Within r2SCAN+rVV10, t-KNbO3(001) (space group P4mm) between Ir-terminated IrAl(001) electrodes in short circuit (16 cation planes thick, ending in NbO2 below and KO above, CsCl-type IrAl strained to fit the film, abrupt single-domain model, polarized toward the top interface, at the interface that the polarization points away from) (remark: not checked against measurements; the electrode is strained by up to 6.1%) is found to have an areal density of contacts between oxygen in the film and iridium in the electrode of 12.7 per nm², a minimum d(O–Ir) across the interface (film O, electrode Ir) of 2.10 angstrom, an avg. contact length, film O to electrode Ir of 2.10 angstrom, an areal density of contacts between niobium in the film and iridium in the electrode of 25.4 per nm², a minimum d(Nb–Ir) across the interface (film Nb, electrode Ir) of 2.90 angstrom and an avg. contact length, film Nb to electrode Ir of 2.91 angstrom.
Within r2SCAN+rVV10, FE PbZr0.5Ti0.5O3 (tetragonal, P4mm, (001) orientation) between the O-terminated (101) faces of two IrO2 electrodes shorted together (11 cation planes thick, ending in PbO, ordered alloy, rutile IrO2 strained to fit the film, single domain, at the interface that the polarization points away from) (remark: not checked against measurements; the electrode is strained by up to 5.9%; an interface reacted; the film reconstructed here) is found to have an areal density of contacts between oxygen in the film and iridium in the electrode of 6.3 per nm², a minimum d(O–Ir) across the interface (film O, electrode Ir) of 1.97 angstrom, an avg. contact length, film O to electrode Ir of 2.02 angstrom, an areal density of contacts between lead in the film and oxygen in the electrode of 7.3 per nm², a minimum d(Pb–O) across the interface (film Pb, electrode O) of 2.37 angstrom and an avg. contact length, film Pb to electrode O of 2.46 angstrom.